PET-OMat-S (machine-learned potential) gives MnFe2Co (P-6m2) an average volume per atom of 10.3 Å³/atom. HSE06 gives the tantalum niobium phosphide TaNb3P4 (C2) (+1.5% uniaxial strain along [100]) a calculated bandgap energy of 0.00 eV. LDA predicts that Mn2SeTe (R3m) (spins ferromagnetic) (remark: doubtful: it includes the strain energy of another functional's geometry) has an E_form of 0.35 eV atom⁻¹. PBEsol predicts that an ultrathin sheet of BP has a VBM depth below vacuum of 5.16 eV. PBE gives intermetallic Pt3Fe (P4/mmm) (+2.4% biaxial strain in the (001) plane) a density of states N(E) averaged over approximately E_F ± 0.4 eV of 0.987 states/eV per atom, a max. atomic spin moment m_s of 3.312 Bohr magnetons, a strain energy per atom of 12.68 meV atom⁻¹ and a mean biaxial stress (tension positive) of 5.183 GPa. As measured, unstrained Pt3Fe (phase not stated) has an ordered moment of 3.3 μB (for Fe). PBE gives the yttrium indium nitride Y4InN5 (R-3m) (remark: doubtful: it includes the strain energy of another functional's geometry) an E_form of -1.55 eV atom⁻¹. PBE+D3(BJ) predicts that SnZrS2Se2 (P2/m) (+3% biaxial strain in the (100) plane) has a length of lattice vector a of 5.733 Å, a b-axis lattice constant of 3.808 Å, a c lattice constant of 6.676 Å, a density of 4.925 g/cm3, a mean NN distance of 2.640 Å and a shortest bond length from Se to its first coordination sphere of 2.703 Å. PBE gives alpha-KHF2 (+1.5% uniaxial strain along [100]) a calculated minimum direct band gap of 6.939 eV. SCAN gives rutile VO2 (+2.4% biaxial strain in the (110) plane) a density of states N(E) averaged over approximately E_F ± 0.2 eV of 0.452 states/eV per atom, a spin polarisation in the vicinity of the Fermi level of 100 % and a max. atomic spin moment m_s of 1.182 Bohr magnetons. PBE predicts that a sheet of CdBr2 (-0.75% biaxial strain in its plane) has a calculated minimum direct band gap of 3.251 eV. PBE gives WRu2Al (Fm-3m) a density of states N(E) averaged over approximately E_F ± 0.2 eV of 1.022 states/eV per atom and a mean Fermi speed of 2.467 10⁵ m/s. MACE-MPA-0 (machine-learned potential) gives Sc2O2S (I4/mmm) a lowest zone-center optical phonon frequency (negative if imaginary) of -38.51 1/cm. PBEsol predicts that the tantalum antimonide Ta3Sb (Pm-3n) (remark: doubtful) has a density of states N(E) averaged over approximately E_F ± 0.2 eV of 0.369 states/eV per atom. GLLB-SC predicts that ZnMgSSe (P3m1) (at 1.5 GPa) has an orientationally averaged effective hole mass (harmonic average) of 0.458 m0. PBEsol predicts that the chromium silicide Cr3Si (Fm-3m) has a density of states N(E) averaged over approximately E_F ± 0.2 eV of 0.850 states/eV per atom, a mean Fermi speed of 2.945 10⁵ m/s, a spin polarisation in the vicinity of the Fermi level of -2.06 % and a max. atomic spin moment m_s of 0.631 Bohr magnetons. PBEsol gives In3GaAl2N6 (P3m1) (-1% uniaxial strain along [0001]) a length of lattice vector a of 3.340 Å, a c lattice constant of 16.17 Å, a density of 5.868 g/cm3, a mean NN distance of 1.987 Å, a shortest bond length from Ga to its first coordination sphere of 1.943 Å and a longest Ga bond length in the first coordination shell of 2.011 Å. PBEsol predicts that InGaSeTe (Ima2) (+1% biaxial strain in the (001) plane) has an average volume per atom of 26.9 Å³/atom. PBE predicts that the lanthanum silicide LaSi2 (I4/mmm) (remark: doubtful: it includes the strain energy of another functional's geometry) has an E_form of -0.23 eV atom⁻¹. Experiment gives LaSi2 (I41/amd) a formation enthalpy of -44.4 kcal/mol (298 K). WC gives the lanthanum titanium aluminum oxide La3TiAl2O9 (Cmmm) a density of states N(E) averaged over approximately E_F ± 0.4 eV of 0.245 states/eV per atom, a spin polarisation in the vicinity of the Fermi level of 40.96 % and a max. atomic spin moment m_s of 0.643 Bohr magnetons. r2SCAN predicts that intermetallic Gd2Au2GaBi (P-6m2) (remark: doubtful: it includes the strain energy of another functional's geometry) has an E_form of -0.68 eV atom⁻¹. r2SCAN gives AuBiSeTe (P3m1) (at 2 GPa) a density of states N(E) averaged over approximately E_F ± 0.2 eV of 0.201 states/eV per atom and a mean Fermi speed of 3.310 10⁵ m/s. PBE gives AlGa2BN4 (Pm) (-2% biaxial strain in the (001) plane) an average electron effective mass of 0.36 m0. PET-MAD-S 1.6 (machine-learned potential) predicts that the lanthanum scandium aluminum nitride LaSc2AlN4 (I-4m2) has an average volume per atom of 12.8 Å³/atom. PBEsol predicts that the magnesium zinc oxide MgZnO2 (Cm) has an average volume per atom of 11.8 Å³/atom.